With PET-OMat-S (machine-learned potential), we obtain for the (11-20) facet of FeMo2 (space group P-3m1) (4.3 Å film) a surface energy of 2.4 J m⁻². With GGA-PBE, we obtain for the (001) surface of FeB-type TiSi (space group Pnma) (5.0 Å film) a surface energy of 2.4 J m⁻². Calculations on the (110) surface of PtCu3 (space group Pmmm) (4.3 Å film) with SevenNet-l3i5 (machine-learned potential) yield a surface energy of 1.5 J m⁻². With r²SCAN, we obtain for the (010) facet of ordered GeS0.2Te0.8 (space group Cm) (6.1 Å film) (remark: doubtful: it includes the strain energy of another functional's geometry) a surface energy of 0.3 J m⁻². Calculations on the (100) facet of stishovite (silica) (space group P42/mnm) (18.9 Å film) with MACE-MPA-0 (machine-learned potential) yield a surface energy of 1.0 J m⁻². As measured, SiO2 (phase not stated) has a mean surface energy of 0.287 J/m². Calculations on the (11-20) facet of HfSn (space group R-3m) (11.2 Å film) with PET-MAD-S 1.6 (machine-learned potential) yield a surface energy of 1.3 J m⁻². Calculations on the (110) facet of half-Heusler NiMnSb (4.2 Å film) with GGA-PBEsol (remark: doubtful: it includes the strain energy of another functional's geometry) yield a surface energy of 1.6 J m⁻². Calculations on the (010) facet of TaW3Ag (space group Cm) (6.8 Å film) with GGA-PBEsol yield a surface energy of 2.8 J m⁻². With r²SCAN, we obtain for the (11-20) facet of In4NAs3 (space group R3m) (8.1 Å film) (remark: doubtful: it includes the strain energy of another functional's geometry) a surface energy of 0.3 J m⁻². Calculations on the (11-20) facet of InAl2P2As (space group P3m1) (8.0 Å film) with GGA-PBEsol yield a surface energy of 0.7 J m⁻². Calculations on the (10-10) surface of wurtzite InP (space group P63mc) (3.6 Å film) with PBE+D3 yield a surface energy of 0.6 J m⁻². In the lab, InP (F-43m) shows a surface energy of 0.86 J/m² ((110) face, fracture surface energy). Calculations on the (001) facet of cubic scandium nitride (4.5 Å film) with GGA-PBE (remark: doubtful: it includes the strain energy of another functional's geometry) yield a surface energy of 1.2 J m⁻². With PBEsol+D3(BJ), we obtain for the (11-20) facet of zinc silicon nitride (space group P3m1) (9.1 Å film) (remark: doubtful: it includes the strain energy of another functional's geometry) a surface energy of 1.7 J m⁻². With PET-OMat-S (machine-learned potential), we obtain for the (100) facet of CaNi2Si2 (space group I4/mmm) (8.0 Å film) a surface energy of 1.3 J m⁻². Calculations on the (100) facet of FePdNi2 (space group I4/mmm) (5.4 Å film) with MACE-MPA-0 (machine-learned potential) yield a surface energy of 2.0 J m⁻². With vdW-DF, we obtain for the (11-20) facet of AlCu (space group R-3m) (8.3 Å film) a surface energy of 1.1 J m⁻². Calculations on the (010) facet of RuNi3N (space group C2/m) (11.8 Å film) with r2SCAN+rVV10 (remark: doubtful: it includes the strain energy of another functional's geometry) yield a surface energy of 2.8 J m⁻². With GGA-PBE, we obtain for the (100) facet of ordered Ta0.5Nb0.5P (space group Imm2) (6.7 Å film) a surface energy of 2.6 J m⁻². Calculations on the (001) surface of NiWO4 (space group P2/c) (7.3 Å film) with PET-OMat-S (machine-learned potential) yield a surface energy of 1.4 J m⁻². Calculations on the (100) facet of TiNiGeSi (space group Pmn21) (3.8 Å film) with r²SCAN yield a surface energy of 1.3 J m⁻². With r²SCAN, we obtain for the (10-10) facet of In6As3SbP2 (space group P31m) (19.3 Å film) a surface energy of 0.6 J m⁻². Calculations on the (111) facet of cubic strontium fluoride (16.6 Å film) with PBEsol+D3(BJ) yield a surface energy of 0.7 J m⁻². As measured, it has a surface energy of 0.356 J/m² (single crystal, (111) face, cleavage). Calculations on the (11-20) facet of sodium lanthanum oxide (space group R-3m) (7.2 Å film) with DFT-LDA yield a surface energy of 1.2 J m⁻². Calculations on the (100) facet of HfWNi4 (space group C2/m) (7.8 Å film) with GGA-PBE (remark: doubtful: it includes the strain energy of another functional's geometry) yield a surface energy of 2.6 J m⁻².